Computed values

With r2SCAN+rVV10, we obtain for the (010) surface of Ba2LaBiO6 [C2/m] a surface energy of 1.07 J/m2. With r²SCAN, we obtain for a CaAgIn4(112) slab [Cmcm] a surface energy of 0.57 J/m2.